## GaTeBr [#58]
r2SCAN+rVV10 results
ρ: 4.98 g/cm^3
formation energy ΔE_cp relative to the most competing phases: -48 meV atom⁻¹
cohesive energy: 3.01 eV/atom
experiment: GaTeBr (phase not stated): density = 4.83 g/cm³

## Fr4Sn2S5 [#36]
DFT (r2SCAN) results
magnetic moment: 0.00 μB/atom

## CsLuO2 [P63/mmc]
hybrid DFT (HSE06) results
calculated bandgap: 4.04 eV

## AgGaI4 [P21/c]
r2SCAN+rVV10 results
ρ: 5.21 g/cm^3
formation energy ΔE_cp relative to the most competing phases: 10 meV atom⁻¹
cohesive energy: 2.47 eV/atom

## L12 LaTl3 [#221]
DFT (r2SCAN) results
modulus of elasticity in shear: 22 GPa
elastic modulus: 57 GPa

## strontium molybdate(VI) [#141]
DFT (r2SCAN) results
ΔE_f: -2.73 eV/atom
experiment: SrMoO4 (tetragonal, I41/a): formation enthalpy = -1559 kJ/mol

## K2OsAs2 [#72]
DFT (r2SCAN) results
ΔE_f: -0.34 eV/atom

## SrAgSb [P63/mmc]
DFT (r2SCAN) results
calculated min. direct gap: 0.67 eV